Calculated properties

Within r2SCAN meta-GGA, Cu5ZnGa2 in I4/mmm is found to have a Drude plasma frequency of 8.06 eV, an rms electron group velocity at E_F of 11.8 ×10⁵ m/s, an interconnect figure of merit ρλ of 9.17 ×10⁻¹⁶ Ω m², a minimum plasma energy ħω_p of 7.50 eV, a maximum Drude plasma frequency of 8.32 eV and a resistivity–mean free path product along the best axis of 8.57 ×10⁻¹⁶ Ω m².

Within r²SCAN shifted to the HSE06 gap, HfNaCsO3 in Cmcm, no. 63 is found to have a photon energy hν at the 1 per micron onset of direct absorption of 6.12 eV, a computed blueshift of the absorption onset from the bandgap of 0.70 eV, a photon energy hν at the 10 per micron onset of direct absorption of 6.63 eV, an absorption coefficient at 589 nm from direct transitions of 0.00 per μm and a theoretical maximum power conversion efficiency of a 0.5 μm thick solar cell from direct absorption of 0.0 %.

H2SI2 in P21/c, no. 14 was studied in r²SCAN+rVV10, where its V/N equals 26.2 Å3/atom.

Within r2SCAN meta-GGA, Rh4Mg8Sr in I4/mmm, no. 139 is found to have an imaginary part of the interband dielectric function at 0.5 eV of 62, an imaginary part of the interband dielectric function at 0.75 eV of 38, an imaginary part of the interband dielectric function at 1 eV of 24, an imaginary part of the interband dielectric function at 1.25 eV of 20, an imaginary part of the interband dielectric function at 1.5 eV of 15 and an imaginary part of the interband dielectric function at 2 eV of 13.